Simulation summary

DFT (r2SCAN) gives the (211) surface of HgAuPd2 (space group P4/mmm) a surface energy of 1.20 J/m².

DFT (r2SCAN) predicts that the (103) surface of LuTi2N2 (space group Immm) has a surface energy of 1.52 J/m².

DFT (r2SCAN) gives the (001) surface of MoAg2O4 (space group Fddd) a surface energy of 0.26 J/m².

r2SCAN+U predicts that the (10-11) surface of Ni3Mn3As4O16 (space group R32) has a surface energy of 0.91 J/m².

DFT (r2SCAN) predicts that the (0001) surface of AgCa2O2Cl (space group R-3m) (another cut) (remark: may be polar) has a surface energy of 1.88 J/m².

r2SCAN+D4 gives the (0001) surface of CdI2-type IrTe2 a surface energy of 0.39 J/m².

DFT (r2SCAN) predicts that the (102) surface of Ga3TlN4 (space group I-42m) has a surface energy of 1.62 J/m².

DFT (r2SCAN) gives the (100) surface of Cu2Cd3Ge4S12 (space group I-4) a surface energy of 0.81 J/m².

DFT (r2SCAN) gives the (001) surface of AlGa2Co (space group Cmcm) a surface energy of 1.41 J/m².

DFT (r2SCAN) predicts that the (111) surface of Pt3Pd12Fe (space group Im-3m) has a surface energy of 1.58 J/m².

DFT (r2SCAN) predicts that the (0001) surface of CuSe (space group P-3m1) has a surface energy of 0.20 J/m².

r2SCAN+D4 predicts that the (105) surface of BiCu2SbS4 (space group Pmn21) has a surface energy of 0.47 J/m².